{"compound": "VFeF6", "space_group": "R-3", "system": "biaxially strained by +2% in the (0001) plane, cell otherwise fixed", "method": "optB88-vdW", "magnetic moment [μB per atom]": 0.38}
{"compound": "Mn2OSe", "space_group": "I-42d", "method": "HSE", "remark": "not the ground state", "magnetic moment [μB per atom]": 2.50}
{"compound": "MnCoTe", "space_group": "F-43m", "method": "TM", "magnetic moment [μB per atom]": 1.33}
{"compound": "NiFeSe2", "space_group": "P-4m2", "method": "rVV10", "remark": "not the ground state", "magnetic moment [μB per atom]": 0.42}
{"compound": "Y2Ti3MnAl4C2", "space_group": "Fmmm", "method": "AM05", "remark": "not the ground state", "magnetic moment [μB per atom]": 0.15}
{"compound": "GdHAt2", "space_group": "P63/mmc", "method": "HSE06+D3(BJ)", "magnetic moment [μB per atom]": 1.75}
{"compound": "TaMoS3Te", "space_group": "P3m1", "system": "-2% biaxial strain parallel to (0001)", "method": "rVV10", "remark": "doubtful: two programs disagree under rVV10", "magnetic moment [μB per atom]": 0.00}
{"compound": "Cu2NiSiO4", "space_group": "P2/m", "system": "under uniaxial strain of -0.8% in the [001] direction", "method": "r²SCAN", "magnetic moment [μB per atom]": 0.25}
{"compound": "Ti3Cu4", "space_group": "I4/mmm", "system": "biaxially strained by +2% in the (001) plane, cell otherwise fixed", "method": "r²SCAN", "magnetic moment [μB per atom]": 0.06}
{"compound": "CoRu3Ni4", "space_group": "P4/mmm", "method": "r²SCAN", "remark": "doubtful: the cell isn't fully relaxed", "magnetic moment [μB per atom]": 0.51}
{"compound": "HfFe5", "space_group": "Cmmm", "method": "DFT-LDA", "magnetic moment [μB per atom]": 1.64}
{"compound": "Na2Rh", "space_group": "Fm-3m", "method": "r²SCAN", "magnetic moment [μB per atom]": 0.34}
{"compound": "rhombohedral LaFeO3", "space_group": "R-3c", "method": "AM05+U", "magnetic moment [μB per atom]": 1.00, "measured": "LaFeO3 (orthorhombic perovskite, Pnma): saturation moment per atom = 0.0088 μB (single crystal, in a saturating field, weak ferromagnetic moment of canted antiferromagnet)"}
{"compound": "NbMoSeTe3", "space_group": "P3m1", "system": "+1.5% biaxial strain parallel to (0001)", "method": "N12-SX", "magnetic moment [μB per atom]": 0.09}
{"compound": "FeCo4Mn", "space_group": "P6/mmm", "method": "DFT-LDA", "remark": "doubtful", "magnetic moment [μB per atom]": 0.56}
{"compound": "ZrVO4", "space_group": "Pc", "method": "r²SCAN", "magnetic moment [μB per atom]": 0.17}
{"compound": "RbCrF6", "space_group": "R-3", "system": "-3.6% biaxial strain parallel to (0001)", "method": "optPBE-vdW", "magnetic moment [μB per atom]": 0.12}
{"compound": "NaFePb2O6", "space_group": "R3", "method": "r2SCAN+rVV10", "magnetic moment [μB per atom]": 0.30}
{"compound": "Mg3VO4", "space_group": "P2/c", "system": "-2.4% biaxial strain parallel to (100)", "method": "r²SCAN", "magnetic moment [μB per atom]": 0.00}
{"compound": "FeNi4", "space_group": "I4/m", "method": "r²SCAN", "magnetic moment [μB per atom]": 1.16, "measured": "Fe0.2Ni0.8 (alloy, Fm-3m): saturation moment per atom = 1.04 μB"}
{"compound": "TiVI6", "space_group": "P-31m", "system": "lattice parameters set to ZrVI6 values", "method": "HSE06+D3(BJ)", "magnetic moment [μB per atom]": 0.38}
{"compound": "CsScMnCl6", "space_group": "P312", "method": "revPBE0", "magnetic moment [μB per atom]": 0.56}
{"compound": "MnTe", "space_group": "F-43m", "method": "GGA-PBEsol", "remark": "not the ground state", "magnetic moment [μB per atom]": 2.42}
{"compound": "Ni5Ge", "space_group": "P-1", "method": "WC", "magnetic moment [μB per atom]": 0.00}